| Compound | Symmetry | Functional | Lowest optical phonon at the zone centre (negative if imaginary) [cm⁻¹] |
|---|---|---|---|
| WC-type NbN | P-6m2 | PET-OMat-S (machine-learned potential) | 519.2 |
| AsB5N2P2 | R3m, rhombohedral | r²SCAN | 134.4 |